DFT results

[r²SCAN+rVV10] Pu2H2Br3Cl [P3m1]: electric field gradient V_zz at Cl = 0.66 ×10²¹ V/m², Cl quadrupolar asymmetry parameter η_Q = 0.38, Cl quadrupolar coupling magnitude = 1.30 MHz, highest-frequency Cl NQR line = 0.665 MHz
[r²SCAN] KPuMo2O8 [P-3m1]: Pu magnetic moment = 4.33 Bohr magnetons